transition-state theory on r2SCAN+rVV10 gives the reaction SiMe3(NEt2) → SiMe3* + NEt2* (SiMe3(NEt2) = (diethylamino)trimethylsilane) on bare TiN(100) (1.16 nm² cell, gas at 10 Pa) (remark: this method missed its lab check on sticking probabilities; the product can fall back, so it assumes a further step that takes 1 s; with estimated vibrations) a log10(net TOF / s⁻¹) at 150 °C, without competing reactions of -10.2, a log10(net TOF / s⁻¹) at 250 °C, without competing reactions of -11.0, a log10(net TOF / s⁻¹) at 350 °C, without competing reactions of -11.6 and a log10(net TOF / s⁻¹) at 450 °C, without competing reactions of -11.9.